compound  symmetry  system  functional  calculated energy band gap [eV]
ordered ZnS0.75Te0.25(11-20) slab  R3m  t_film = 7.8 Å  HSE12s+SOC  2.8